Task: estimate the DFT-r2SCAN result for Li2AgSb (space group F-43m, no. 216).
Answer: shear modulus 24 GPa and Young's modulus 63 GPa

Task: estimate the DFT-r2SCAN result for Mn2Al8C5 (space group R-3m).
Answer: shear modulus 83 GPa and Young's modulus 203 GPa